Simulation summary

tetragonal Fe1 Ir2 Li1 (space group P4/mmm, tetragonal)
functional: r²SCAN
calculated density: 14.78 g cm⁻³
formation energy with respect to competing phases: 124 meV/atom
E_coh: 5.24 eV atom⁻¹
total density of states (TDOS) at EF: 0.68 per eV per atom

triclinic F5 Hg2 O1 Ta1 (space group P-1, triclinic)
functional: r²SCAN+D4
calculated density: 7.54 g cm⁻³
formation energy with respect to competing phases: -30 meV/atom

trigonal B1 Se2 Ta2 (space group P-3m1, trigonal)
functional: optB86b-vdW
calculated density: 9.84 g cm⁻³
total density of states (TDOS) at EF: 0.377 per eV per atom

hexagonal Be1 Li2 Si1 (space group P63/mmc, hexagonal)
functional: PBEsol
calculated density: 1.56 g cm⁻³
total density of states (TDOS) at EF: 0.10 per eV per atom